With r²SCAN-D4//ωB97X-D3(BJ), we obtain for vapor-phase SiH₂Cl₂ addition to RuO₄ producing RuO₃(SiH₂ClO)Cl (remark: not checked against measurements; a species has a lower, rearranged form) a H(products) − H(reactants) at 298 K of 83.7 kJ mol⁻¹. With ωB97M-V//ωB97X-D3(BJ), we obtain for the gas-phase protolysis TiI4 + HCOOH → Ti(HCOO)I3 + HI (remark: this method missed its lab check on transition metals' reaction enthalpies) a H(products) − H(reactants) at 298 K of 9.1 kJ mol⁻¹, a Gibbs free energy change for the reaction at 100 °C and 1 bar of 8.9 kJ mol⁻¹, a Gibbs free energy change for the reaction at 200 °C and 1 bar of 8.6 kJ mol⁻¹, a Gibbs free energy change for the reaction at 300 °C and 1 bar of 8.0 kJ mol⁻¹ and a Gibbs free energy change for the reaction at 400 °C and 1 bar of 7.3 kJ mol⁻¹. With CCSD(T)//ωB97X-D3(BJ), we obtain for the gas-phase ligand-exchange reaction RhF₆ + AlH₃ → RhHF₅ + AlH₂F (remark: not checked against measurements; a large T1 diagnostic; a species has a lower, rearranged form) a H(products) − H(reactants) at 298 K of -236.4 kJ mol⁻¹. Calculations on the gas-phase reaction Bi(OMe)3 → BiH(OMe)2 + HCHO with ωB97M-V//PBE0-D3(BJ) (remark: not checked against measurements) yield a molar enthalpy of reaction, Δ_rH_m, at 298 K of 126.5 kJ mol⁻¹, a Gibbs energy change on reaction at 298 K and 1 bar of 78 kJ mol⁻¹, a Gibbs energy change on reaction at 500 K and 1 bar of 45 kJ mol⁻¹ and a Gibbs energy change on reaction at 700 K and 1 bar of 13 kJ mol⁻¹. With CCSD(T)//PBE0-D3(BJ), we obtain for the gas-phase reaction SnH3(NCO) → SnH2 + HNCO (remark: not checked against measurements) a molar enthalpy of reaction, Δ_rH_m, at 298 K of 117.9 kJ mol⁻¹. Calculations on the gas-phase reaction SnH3(NHMe) → SnH4 + HN=CH2 with r²SCAN-D4//PBE0-D3(BJ) (remark: not checked against measurements) yield a molar enthalpy of reaction, Δ_rH_m, at 298 K of 96.7 kJ mol⁻¹. Calculations on the gas-phase reaction As(OEt)3 + HF → AsF(OEt)2 + EtOH with ωB97M(2)//PBE0-D3(BJ) (remark: not checked against measurements) yield a molar enthalpy of reaction, Δ_rH_m, at 298 K of -26.5 kJ mol⁻¹. With ωB97M(2)//PBE0-D3(BJ), we obtain for the gas-phase reaction AlH(N(CH3)2)2 → AlH2(N(CH3)2) + CH3NCH2 (remark: the same calculation in ωB97M-V missed its lab check) a 298 K enthalpy of reaction of 167.5 kJ mol⁻¹. Calculations on the gas-phase reaction PEt3 → PHEt2 + C2H4 with PBE0-D3(BJ) (remark: not checked against measurements) yield a molar enthalpy of reaction, Δ_rH_m, at 298 K of 128.6 kJ mol⁻¹ and a ΔrS(298 K, 1 bar) of 164 J/(mol K). With PW6B95-D3(BJ)//ωB97X-D3(BJ), we obtain for the gas-phase reaction Si(CH3)3(N(CH3)2) + Si(OCH3)(OSiH3)3 → Si(CH3)3(OCH3) + Si(OSiH3)3(N(CH3)2) (second reactant: a molecular model of a methoxy group; surface modeled: silica) (remark: not checked against measurements) a H(products) − H(reactants) at 298 K of -7.1 kJ mol⁻¹. Calculations on the gas-phase reaction cyclo[C(CH3)(SiCl3)CHCHCHCH] → cyclo[C(SiCl3)CHCHCHCH] + CH3 with ωB97M-V//PBE0-D3(BJ) (remark: not checked against measurements) yield a 298 K enthalpy of reaction of 301.2 kJ mol⁻¹. With PBE0-D3(BJ)//ωB97X-D3(BJ), we obtain for the O-transfer channel of the gas-phase PtCl₂(CO) + N₂O reaction leading to PtOCl₂(CO) + N₂ (remark: the same calculation in ωB97M-V missed its lab check on transition metals' reaction enthalpies; strong spin-orbit coupling is left out) a H(products) − H(reactants) at 298 K of -8.1 kJ mol⁻¹.